Computed values

r2SCAN+rVV10 run on 2,2,6,6-tetramethyl-3,5-heptanedione (enol) adsorbed on TiN(111), with a full layer of O in the places of the next N, molecular adsorption, coverage 0.68 nm⁻² (remark: an idealized termination; a bond of the surface opens) finished: shortest bond from adsorbate O to surface Ti = 1.95 Å, largest change in C-O bond length on adsorption = 0.053 Å, largest change in O-H bond length on adsorption = -0.048 Å, largest change in C-C bond length on adsorption = -0.042 Å
LC-ωPBE-D3(BJ)/SMD//B3LYP-D4 run on Ge–Si bond-breaking step for Ge(OSiH3)2(SiH3)-SiH3 + HF2⁻ in aqueous solution (cluster model of the SiGe underlying the native oxide), 1 M etchant, 3 more waters treated explicitly, associative channel (remark: this method missed its lab check; no saddle was found, so a constrained structure stands in for it) finished: Gibbs energy of the first transition state relative to the separated reactants (Ge-F forms, 25 °C) = 43.6 kJ/mol, Gibbs energy of the second transition state relative to the separated reactants (Ge-Si breaks, 25 °C) = 159.3 kJ/mol, Gibbs energy of the third transition state relative to the separated reactants (Ge-F forms and 2 H transfers, 25 °C) = 157.4 kJ/mol
transition-state theory on RPBE//r2SCAN+rVV10 run on Mo(110) with a terrace Cl coverage of 5.4 nm⁻², etch step *MoOCl3 + *Cl → MoOCl4(g) (the Mo is an adatom, and takes Cl from the terrace), lateral cell area of 1.12 nm² (remark: not checked against measurements; the products lie above the transition state; the saddle may be that of another motion) finished: log10 of the rate constant of crossing the barrier in s⁻¹ (25 °C) = 1.4, log10 of the rate constant of crossing the barrier in s⁻¹ (250 °C) = 6.2, log10 of the rate constant of crossing the barrier in s⁻¹ (600 °C) = 8.7
r2SCAN+rVV10 on rescaled rev-vdW-DF2 geometries run on platinum incorporated at one Si lattice site 0.4 Å beneath the TaSi2(10-12) surface (Si-terminated) (remark: the same calculation in rev-vdW-DF2 missed its lab check on pure metals) finished: substitution energy (Pt taken from solid Pt, Si returned to solid Si) = 0.50 eV, segregation energy (from the like site 4.2 Å deep, negative if this site is favored) = -0.53 eV
DD-PBE0 run on single F-for-O substitution in amorphous-phase Ga2O3, O site, d(Ga–O) = 1.90, 1.90, 1.98 Å in the defect-free cell (remark: a learned potential made the glass; not checked against measurements; one site in one model) finished: transition level below conduction band (+1/-1) = 0.54 eV
B2GP-PLYP-D3(BJ)//ωB97X-D3(BJ) run on the gas-phase dissociation Mg(OMe)2 → Mg(OMe) + OCH3 (remark: not checked against measurements) finished: bond dissociation energy at 0 K = 4.04 eV
r2SCAN on r2SCAN+rVV10 geometries run on Ru(0001) with a quarter monolayer of atomic oxygen adsorbed at hcp hollows in a (2×2) arrangement, intact adsorbed HfF4, surface coverage 0.99 nm⁻² finished: work function with the adsorbate = 5.88 eV
HSE06 (relaxed in HSE06) run on F on O's site in amorphous In-Ga oxide (In:Ga = 2:1), at an O site originally bonded to In at 2.08 Å, In at 2.14 Å, In at 2.15 Å, In at 2.40 Å, Fermi level at the conduction band minimum, against ½F2 and ½O2 (remark: a learned potential made the glass; not checked against measurements; one site in one model) finished: formation energy (charge +1) = -1.43 eV, formation energy (charge -1) = 1.45 eV
r²SCAN run on amorphous-phase InGaZnO4, O atom (bonded to 1 In and 3 Zn; 3.93 Å from the defect) at interstitial H (charge +1; as a hydroxyl; nearest metals Ga at 2.5 Å, Zn at 2.5 Å, Zn at 2.7 Å, Ga at 2.8 Å and Ga at 3.0 Å) (remark: not checked against measurements; a learned potential made the glass; includes a lasting rearrangement of the glass; without the cell's charged background, about 0.2 eV higher per unit of positive charge; with the core hole its sign may differ) finished: initial-state O 1s binding-energy shift (relative to its element's mean in the defect-free film) = -0.04 eV, initial-state O 1s binding-energy shift (relative to the same atom without the defect) = 0.06 eV
r2SCAN on r2SCAN+rVV10 geometries run on amorphous SiOₓ with x = 1.75 (modelled as Si40O70), one Ar atom, at one cell's lowest site, centred 3.25 Å from the nearest atom of the undisturbed glass, closest contact Ar to O 3.28 Å (remark: not checked against measurements; the glass is a bond-switching model) finished: solution energy (from the free gas, negative if bound) = -0.07 eV
B2GP-PLYP-D3(BJ)//ωB97X-D3(BJ) run on the gas-phase dissociative ionization e⁻ + InH3(py) → InH3 + pyridine⁺ + 2 e⁻, py: pyridine (remark: not checked against measurements) finished: thermochemical threshold energy at 0 K = 10.00 eV
HSE06 on r2SCAN+rVV10 geometries run on the 180° domain wall on (010) in polar orthorhombic (Pca21) HfO2, with the tetragonal pattern reversed and the polar layers in register, which is locally Pbca (remark: not checked against measurements) finished: wall energy = -18.3 mJ/m², barrier for the whole wall to move one step (with oxygen staying in its cation tetrahedron) = 540.2 mJ/m²
r2SCAN+rVV10 run on amorphous SiO2 surface with an OH density of 4.1 nm⁻², reaction O-H* + MoO2Cl2 → O-MoO2Cl* + HCl at a full inhibitor layer of hexamethyldisilazane (bound by SiMe3(NHSiMe3) + H* → SiC3H9* + SiC3H11N; 2.8 per nm²), less one molecule per cell,, lateral cell area: 1.45 nm² (remark: one patch of a glass that a learned potential made; the slab has a lower form) finished: reacting H-Cl distance at the transition state = 1.51 Å, reacting Mo-O distance at the transition state = 2.05 Å, reacting O-H distance at the transition state = 1.27 Å, reacting Mo-Cl distance at the transition state = 2.78 Å
RPBE at r2SCAN's lattice run on silicon, complex of F at an interstitial site and F at an interstitial site, charge 0, C2h symmetry, local vibrational mode: the 2nd highest of 2 found about its light atoms, shared by the defect's F and F (remark: further local modes may be missing) finished: harmonic wavenumber (64-site cell, one k-point) = 530 cm-1
harmonic transition-state theory on optB88-vdW//rev-vdW-DF2 run on the reaction SiF* + H* → HF* + Si* on Si-terminated Mo3Si(110) (remark: the same calculation in rev-vdW-DF2 missed its lab check on barriers) finished: log10 of the forward rate constant in s⁻¹ (200 °C, per site at unit coverages) = -4.7, log10 of the forward rate constant in s⁻¹ (300 °C, per site at unit coverages) = -1.5, log10 of the forward rate constant in s⁻¹ (400 °C, per site at unit coverages) = 0.8, log10 of the backward rate constant in s⁻¹ (300 °C, per site at unit coverages) = 6.0
ωB97M(2)//PBE0-D3(BJ) run on gas-phase reaction SiH3(NC4H8) → SiH2 + pyrrolidine, NC4H8: pyrrolidino (remark: not checked against measurements; the saddle lies below the separated products) finished: activation enthalpy at 298 K (one step) = 279.3 kJ/mol
PBE0-D3(BJ)/SMD//B3LYP-D4 run on aqueous oxidation of the Si-Si bond of SiH2-SiH2 in the ring SiH2(SiH2)5 (a cluster model of amorphous silicon) by HO2⁻, reactants plus 3 explicit H2O, etchant conc. 1 M, multistep oxidative route (remark: this method missed its lab check) finished: Gibbs energy barrier at 25 °C (largest rise from the reactants or any minimum reached first) = 43.6 kJ/mol, log10 of the Eyring rate per bond in s⁻¹ (25 °C, 1 mol/L of etchant) = 5.2
HSE06-D3(BJ)//r2SCAN+rVV10 run on clean silicon (001) surface with a 2×1 reconstruction, reaction GeH4(g) → GeH3* + H* (dissociative adsorption) at neighbouring atoms of two dimers in one row (bare Ge and bare Ge), 2.36 nm² slab cell (remark: not checked against measurements; a state with two lone dangling bonds may have a lower, spin-polarized form) finished: reaction energy (from the separated reactants to the product) = -1.68 eV
PBEsol + Boltzmann transport run on fcc Rh(100) with one surface Rh vacancy per cell, lateral cell area of 116 Å² (remark: the same calculation in r2SCAN missed its lab check) finished: diffuseness 1 - p of electron scattering (share of drift momentum lost, 0 if specular) = 0.611, added resistivity times thickness per surface of a thick film = 4.09 μΩ cm nm, diffuse-scattering cross-section per defect = 26.6 Å², rise in resistivity times thickness over the clean surface's, scaled to one defect per nm² = 1.78 μΩ cm nm
r2SCAN + SOC run on hexagonal WC (space group P-6m2) (remark: not checked against measurements) finished: Fermi surface area summed over both spins = 9.69 Å⁻², mean Fermi velocity = 5.18 ×10⁵ m/s, density of states at the Fermi level = 0.137 states/(eV atom)
r²SCAN run on magnesium-doped Hf0.5Zr0.5O2 in the polar Pca2_1 phase, Mg on 3.12% of cation sites with compensating V_O on 1.56% of O sites, (111) film, 0% biaxial strain, one Zr16Hf15MgO63 SQS, lowest-barrier unconstrained switching path found, 32 f.u. (remark: not checked against measurements; its saddle is one of uniform reversal) finished: switching barrier = 46.1 meV per formula unit
ωB97X-D3(BJ) run on gaseous TiCl3(NMe2)⁻, doublet, anion of: trichloro(dimethylamido)titanium finished: Hirshfeld charge on the Ti atom = 0.30 e, Hirshfeld charge on each Cl atom = -0.35 e, Hirshfeld charge on the dimethylamido ligand = -0.25 e, Hirshfeld spin population on the Ti atom = 0.91, Hirshfeld spin population on each Cl atom = 0.03, Hirshfeld spin population on the dimethylamido ligand = 0.02
r²SCAN run on cubic diamond (carbon), In at a substitutional site, most stable geometry for each charge state finished: transition level above valence band (+1/0) = 0.38 eV, pressure coefficient of the transition level's height above the valence band (+1/0) = 1 meV/GPa, pressure coefficient of the transition level's depth below the conduction band (+1/0) = 4 meV/GPa
HSE06 on r2SCAN geometries run on amorphous multicomponent oxide with In, Ga and Zn cations in a mole ratio of 1:1:4, Zn atom (bonded to 3 O and 1 H; to 4 O without the defect; 1.71 Å from the defect) at an O vacancy holding two H (charge 0; as two H on metals; the missing O was bonded to 1 In and 3 Zn; nearest metals Zn at 1.9 Å, Zn at 2.1 Å, Zn at 2.3 Å, In at 2.6 Å and Zn at 3.1 Å) (remark: such values missed their lab check; a learned potential made the glass) finished: quadrupole coupling C_Q of ⁶⁷Zn = -11.3 MHz
RPBE//rev-vdW-DF2 run on reaction Al(C2H5)(Cp)* → Al(C2H5)* + (Cp)* on Al/Co-terminated CoAl(110) finished: activation barrier from the adsorbed reactant = 0.33 eV
HSE06 on r2SCAN geometries run on amorphous multicomponent oxide with In, Ga and Zn cations in a mole ratio of 1:2:1, O atom (bonded to 1 Ga and 2 Zn; 3.22 Å from the defect) at an O vacancy (charge +2; the missing O was bonded to 1 In and 2 Ga; nearest metals Ga at 2.1 Å, In at 2.4 Å, Ga at 2.5 Å, Ga at 3.2 Å and Ga at 3.4 Å) (remark: such values missed their lab check; a learned potential made the glass) finished: quadrupole coupling C_Q of ¹⁷O = 3.95 MHz
ωB97M-V//ωB97X-D3(BJ) run on reaction GaBr2I(g) + e⁻ → GaBr2⁻(g) + I(g) (remark: not checked against measurements) finished: thermochemical threshold energy at 0 K = -0.42 eV
optB88-vdW//r2SCAN+rVV10 run on bare Co(0001) surface, reaction [C6H5N]H* + Hf(NMe2)4 → [C6H5N]Hf(NMe2)3* + HNMe2 (Hf(NMe2)4 = tetrakis(dimethylamido)hafnium) at a full inhibitor layer of aniline (bound by aniline → C6H6N* + ½ H2; 2.0 per nm²), less one molecule per cell,, lateral cell area: 1.47 nm² (remark: not checked against measurements) finished: transition-state energy (relative to the separated reactants) = -0.77 eV, activation barrier (from the adsorbed state) = 0.58 eV, reaction energy (from the separated reactants to the adsorbed products) = -1.70 eV, reaction energy (from the separated reactants to the separated products) = -1.08 eV
ωB97X-D3(BJ) run on gaseous YI⁻, doublet, anion of: yttrium monoiodide finished: zero-point energy = 0.011 eV, harmonic wavenumber = 180 cm-1
r²SCAN run on beta-silicon nitride, complex of a C substitutional on Si and an O substitutional on N, charge -1, C1 symmetry, local vibrational mode: the highest of 2, mainly a stretch of N-C, in a phonon gap finished: share of the mode's kinetic energy (on an N 1.54 Å from the defect's C) = 0.37, share of the mode's kinetic energy (on the defect's C) = 0.13, share of the mode's kinetic energy (on a nearby Si) = 0.06, share of the mode's kinetic energy (on an N 1.52 Å from the defect's C) = 0.06, share of the mode's kinetic energy (on an N 1.51 Å from the defect's C) = 0.04, share of the mode's kinetic energy (on a Si 1.95 Å from the defect's C) = 0.03
B2GP-PLYP-D3(BJ)//ωB97X-D3(BJ) run on gaseous Ir(Me-amd), name: (N,N'-dimethylacetamidinato)iridium finished: electronic energy of the triplet relative to the singlet = 0.45 eV
CCSD(T)//ωB97X-D3(BJ) run on gas-phase dissociative ionization e⁻ + SiH3(nPr) → SiH2(nPr)⁺ + H + 2 e⁻ (remark: not checked against measurements) finished: thermochemical threshold energy at 0 K = 10.88 eV